Within DFT (LDA), CdMgSe$_7$Zn$_5$ [Cm] is found to have an atomic volume of 22.9 Å³ per atom.